DFT (r2SCAN) predicts that Mg substituting for Si at the (211) twin boundary in C11b WSi2 (substituting on the most open Si site, one solute atom per 0.85 nm²) (remark: not checked against measurements) has a segregation energy E_seg (zero: solute substituting in bulk WSi2, negative: bound) of -1.20 eV.